First-principles data

At the r2SCAN level, TaMn<sub>3</sub> (P3m1, #156) shows an incompressibility of 107 GPa.